First-principles data

We ran DFT-r2SCAN on AgGa6Sn (P4/mmm) and found that its enthalpy of formation is 0.2 eV/atom.
When TaPt6Ga (P4/mmm) is calculated with PET-OMat-S (machine-learned potential), the enthalpy of formation is -0.6 eV/atom.
When TiPt6Ge6 (P6/mmm) is calculated with WC (remark: doubtful: it includes the strain energy of another functional's geometry), the enthalpy of formation is -0.2 eV/atom.
We ran vdW-DF-cx on ordered Sn0.5Si1.5O3 (R-3) (remark: doubtful: it includes the strain energy of another functional's geometry) and found that its enthalpy of formation is -1.7 eV/atom.
We ran RPA@r2SCAN on Ir2GaB2 (I4/mmm) and found that its enthalpy of formation is -0.3 eV/atom.
When Pt2Zn4InSi (P-6m2) is calculated with DFT-HSE06 (remark: doubtful: it includes the strain energy of another functional's geometry), the enthalpy of formation is -0.4 eV/atom.
When Hf4Si2GeZn (P-6m2) is calculated with DFT-HSE06, the enthalpy of formation is -0.4 eV/atom.
When Pt2PbGa2 (P63/mmc) is calculated with r2SCAN+rVV10, the enthalpy of formation is -0.5 eV/atom.
When In2AlGa3Se6 (P1) (P1 ordering) is calculated with r2SCAN+D3(BJ) (remark: doubtful: it includes the strain energy of another functional's geometry), the enthalpy of formation is -0.7 eV/atom.
We ran optB88-vdW on RuTeCl (P-1) (P-1 site ordering, fraction of unlike pairs = 62%) (remark: doubtful: it includes the strain energy of another functional's geometry) and found that its enthalpy of formation is -0.3 eV/atom.
We ran PET-OMat-S (machine-learned potential) on LaPd4Ag (F-43m) and found that its enthalpy of formation is -0.6 eV/atom.
We ran r2SCAN-L on ordered Mg0.5Cd0.5B2 (Fmmm) (remark: doubtful: it includes the strain energy of another functional's geometry) and found that its enthalpy of formation is 0.2 eV/atom.
When GaSb3S3Te3 (Pm) is calculated with rMS-RPBEl (remark: doubtful: it includes the strain energy of another functional's geometry), the enthalpy of formation is -0.1 eV/atom.
When HgTi2C (R-3m) is calculated with PET-OMat-S (machine-learned potential), the enthalpy of formation is -0.6 eV/atom.
We ran SevenNet-l3i5 (machine-learned potential) on cubic double perovskite Pb2ScNbO6 and found that its enthalpy of formation is -2.2 eV/atom.
We ran DFT-r2SCAN on PdTa2Ge2 (C2/m) and found that its enthalpy of formation is -0.3 eV/atom.